crystal & case & theory & remark & energy of the parent bulk crystal relative to the bulk monoclinic (P21/c) phase [meV per cation] \\
\hline
freestanding (101)-oriented tetragonal Hf₀.₅Zr₀.₅O₂ (P42/nmc) thin film with a thickness of 3 cation layers & indices based on a 3.6 × 3.6 × 5.2 Å unit cell, alternating Hf/Zr layers, 4 substitution(s) of 2 F for one O per 45 Å² on each side & LDA on r2SCAN+rVV10 geometries & not checked against measurements & 84.7 \\
freestanding (001)-oriented tetragonal HfO₂ (P42/nmc) thin film with a thickness of 6 cation layers & indices based on a 3.6 × 3.6 × 5.2 Å unit cell, F substituted for 2 O per 25 Å² on each face, 2 F per O removed & LDA on r2SCAN+rVV10 geometries & not checked against measurements & 114.6 \\